DFT results

r2SCAN run on B at the Cu/TiN coincidence phase boundary with (111) planes facing each other and Ti-terminated TiN, substituting at the most open Cu lattice site, areal density one solute per 0.66 nm², 4:3 cell matching, rotation angle 30°, TiN in-plane strains of -2.4% and -2.4% (remark: not checked against measurements; an idealized interface, with no sites tried inside the TiN) finished: impurity segregation energy, bulk Cu interstitial site as zero (negative = exothermic segregation) = -0.76 eV
PBEsol run on B at the fcc Cu Σ7(111) twist grain boundary, Γ = 1/1.16 atoms/nm² (remark: the same calculation in r2SCAN missed its lab check) finished: segregation energy from interstitial solution in bulk copper to the energetically most favourable site (negative if bound) = -0.61 eV